Simulation summary

With HSE06+D3(BJ), we obtain for Rh3P3I5Cl (P31m) a formation enthalpy of -0.68 eV per atom.

Calculations on trigonal Cu2HfP2 (P-3m1) with GGA-PBEsol (remark: without LO-TO splitting) yield a top zone-centre optical mode of 358 cm-1.

With GAM, we obtain for orthorhombic NaAg2Cl3 (Immm) (remark: without LO-TO splitting) a top zone-centre optical mode of 234 cm-1.

Calculations on tetragonal HfMnAu4 (P4/mmm) (pressure: 8 GPa) with r²SCAN yield a cell length a of 3.427 angstrom, a lattice constant c of 8.616 angstrom, a density ρ of 16.76 g/cm^3, an avg. NN distance r_NN of 2.796 angstrom, a shortest Hf nearest-neighbour distance of 2.831 angstrom and a longest center-to-vertex distance in the Hf coordination polyhedron of 2.933 angstrom.

Calculations on tetragonal CaRu2Sb2 (I4/mmm) with GGA-PBEsol yield a (ρλ)_ab of 26.23 10⁻¹⁶ Ω m², a ρ × λ parallel to the c axis of 15.48 10⁻¹⁶ Ω m², a VRH Poisson's ratio of 0.325, a polycrystalline longitudinal sound velocity of 4.548 km s⁻¹, a S-wave velocity of the polycrystalline material of 2.317 km s⁻¹ and a θ_D from elastic constants of 279.0 K.

With DFT-LDA, we obtain for orthorhombic Al3P2As (C222) an atomic volume of 20.8 Å³ per atom.

With PET-OMat-S (machine-learned potential), we obtain for trigonal BaCa2Mg6Sb6 (P-31m) a Hill shear modulus of 23.59 GPa, a Young's modulus E in the Hill approximation of 58.45 GPa, a highest zone-center phonon frequency of the computed cell of 246.2 cm-1, an energy of mixing ΔE_mix (reference states: CaMg2Sb2 and BaMg2Sb2, both in space group P-3m1) of 15.71 meV atom⁻¹, a VRH Poisson's ratio of 0.239 and a polycrystalline longitudinal sound velocity of 4.155 km s⁻¹.

Calculations on monoclinic HfZrO4 (HZO) (Pc) with MACE-MPA-0 (machine-learned potential) yield an atomic volume of 12.0 Å³ per atom.

Calculations on tetragonal Y4PdZn (P4/mmm) with HSE yield an atomic volume of 26.5 Å³ per atom.

With SOGGA11, we obtain for B2NP (I-42d) a m_e* of 0.31 m₀.

Calculations on tetragonal MnGaSn (I4mm) with GGA-PBEsol (remark: not the ground state) yield a formation enthalpy of 0.13 eV per atom.

Calculations on monoclinic SiBr2Cl (C2/m) (pressure: 0.5 GPa) with DFT-LDA yield an atomic volume of 26.0 Å³ per atom.

Calculations on tetragonal Ca2AuIn (P4/mmm) with DFT-LDA yield a calculated energy gap of 0.00 eV.

Calculations on monoclinic NbCdI4 (C2/m) with HISS+SOC yield a calculated energy gap of 0.00 eV.

With GGA-PBEsol, we obtain for cubic LiMgIrSn (F-43m) (remark: without LO-TO splitting) a top zone-centre optical mode of 364 cm-1.

With GGA-PBEsol, we obtain for ScZrW4 (F-43m) (-1.5% biaxial strain in the (111) plane) a near-Fermi-level density of states (DOS, window half-width ≈ 0.2 eV) of 0.652 states/eV per atom, a total energy per atom referenced to zero strain of 9.355 meV atom⁻¹ and a mean biaxial stress (tension positive) of -5.649 GPa.

Calculations on rhombohedral Ge3Te4 (R-3m) (lattice fixed to that of Sn3Te4) with r²SCAN+rVV10 (remark: without LO-TO splitting) yield a top zone-centre optical mode of 180 cm-1.

Calculations on tetragonal Cs2SrMnI4Br2 (I4/mmm) with GGA-PBEsol yield an atomic volume of 40.4 Å³ per atom.

With HSE, we obtain for tetragonal Lu2Zr2Ag (I4/mmm) a formation enthalpy of -0.04 eV per atom.

Calculations on rhombohedral LaC3O6H3 (R3m) (lattice fixed to that of LuC3O6H3) with r²SCAN yield an avg. NN distance r_NN of 1.264 angstrom and a ⟨d⟩ from the La site to its 9 NNs of 2.445 angstrom.

Calculations on hexagonal yttrium disilicide (+2.4% [0001]/[1-100] shear strain) with vdW-DF-cx yield a near-Fermi-level density of states (DOS, window half-width ≈ 0.2 eV) of 0.577 states/eV per atom, an average Fermi velocity of 6.953 10⁵ m/s, a total energy per atom referenced to zero strain of 1.515 meV atom⁻¹ and a shear stress σ_s of 1.148 GPa.

Calculations on tetragonal BaBiO2Br (I4mm) with PET-OMat-S (machine-learned potential) yield an atomic volume of 24.0 Å³ per atom.

Calculations on monoclinic GaTe (C2/m) with DFT-LDA (remark: doubtful: it includes the strain energy of another functional's geometry) yield a formation enthalpy of -0.29 eV per atom. In experiments on it, the formation enthalpy is -78.8 kJ/mol, or -0.40835 eV/atom (298 K, calorimetry).

Calculations on Sc3Hf (Immm) with GGA-PBEsol yield an atomic volume of 22.6 Å³ per atom.